monoclinic Nd<sub>2</sub>(XeF<sub>2</sub>)<sub>5</sub>(AsF<sub>6</sub>)<sub>6</sub> in C2/m by r2SCAN+rVV10 => mean Bader basin volume (Nd) 14.9 Å³, mean Bader basin volume (As) 5.0 Å³, mean Bader basin volume (Xe) 32.3 Å³, mean Bader basin volume (F) 14.8 Å³
tetragonal CaMgZn<sub>2</sub>O<sub>4</sub> in I-42m by r²SCAN => mean Bader basin volume (Ca) 12.5 Å³, mean Bader basin volume (Mg) 5.0 Å³, mean Bader basin volume (Zn) 11.4 Å³, mean Bader basin volume (O) 15.7 Å³
monoclinic Sr<sub>2</sub>GaSnAs in P2<sub>1</sub>/m by r2SCAN+rVV10 => mean Bader basin volume (Sr) 21.6 Å³, mean Bader basin volume (Ga) 25.7 Å³, mean Bader basin volume (Sn) 48.7 Å³, mean Bader basin volume (As) 38.2 Å³
CsAlGeO4 in Imm2 by r²SCAN => mean Bader basin volume (Cs) 36.2 Å³, mean Bader basin volume (Al) 3.6 Å³, mean Bader basin volume (Ge) 7.7 Å³, mean Bader basin volume (O) 18.1 Å³
hexagonal Zr<sub>3</sub>Pd<sub>2</sub>PtIn<sub>3</sub> in P-62m by r²SCAN => mean Bader basin volume (Zr) 15.2 Å³, mean Bader basin volume (Pd) 23.8 Å³, mean Bader basin volume (Pt) 23.3 Å³, mean Bader basin volume (In) 19.8 Å³
hexagonal Nb<sub>3</sub>C<sub>2</sub>S in P6<sub>3</sub>/mmc by r²SCAN => mean Bader basin volume (Nb) 11.7 Å³, mean Bader basin volume (C) 11.6 Å³, mean Bader basin volume (S) 17.9 Å³
monoclinic Sr<sub>2</sub>MgSn<sub>2</sub> in C2/m by r²SCAN => mean Bader basin volume (Sr) 22.6 Å³, mean Bader basin volume (Mg) 9.6 Å³, mean Bader basin volume (Sn) 52.3 Å³
VRh4Zn2Sn in P4/mmm by r²SCAN => mean Bader basin volume (V) 9.7 Å³, mean Bader basin volume (Rh) 17.0 Å³, mean Bader basin volume (Zn) 10.9 Å³, mean Bader basin volume (Sn) 14.4 Å³
monoclinic PbMoBr<sub>6</sub> in C2/m by r2SCAN+U+rVV10 => mean Bader basin volume (Pb) 23.9 Å³, mean Bader basin volume (Mo) 14.9 Å³, mean Bader basin volume (Br) 36.1 Å³
monoclinic Ba<sub>4</sub>IrSe in C2/m by r2SCAN+rVV10 => mean Bader basin volume (Ba) 48.1 Å³, mean Bader basin volume (Ir) 45.3 Å³, mean Bader basin volume (Se) 42.5 Å³
NaLi2BeF6 in C2/c by r²SCAN => mean Bader basin volume (Na) 8.8 Å³, mean Bader basin volume (Li) 3.0 Å³, mean Bader basin volume (Be) 1.3 Å³, mean Bader basin volume (F) 16.7 Å³
Sc6Ni16Ga7 in Fm-3m by r²SCAN => mean Bader basin volume (Sc) 11.5 Å³, mean Bader basin volume (Ni) 14.3 Å³, mean Bader basin volume (Ga) 13.3 Å³
triclinic CsPaH<sub>2</sub>Cl<sub>8</sub> in P-1 by r2SCAN+rVV10 => mean Bader basin volume (Cs) 37.5 Å³, mean Bader basin volume (Pa) 17.5 Å³, mean Bader basin volume (H) 4.1 Å³, mean Bader basin volume (Cl) 32.2 Å³
hexagonal LaRh<sub>3</sub>In<sub>2</sub> in P6/mmm by r²SCAN => mean Bader basin volume (La) 23.5 Å³, mean Bader basin volume (Rh) 20.0 Å³, mean Bader basin volume (In) 20.4 Å³
tetragonal La<sub>2</sub>RuAu<sub>3</sub>Al<sub>4</sub> in P-4m2 by r²SCAN => mean Bader basin volume (La) 21.8 Å³, mean Bader basin volume (Ru) 26.1 Å³, mean Bader basin volume (Au) 32.3 Å³, mean Bader basin volume (Al) 8.8 Å³
monoclinic C<sub>13</sub>H<sub>9</sub>NO<sub>2</sub> in P2<sub>1</sub> by r2SCAN+rVV10 => mean Bader basin volume (C) 9.9 Å³, mean Bader basin volume (H) 5.8 Å³, mean Bader basin volume (O) 15.8 Å³, mean Bader basin volume (N) 16.5 Å³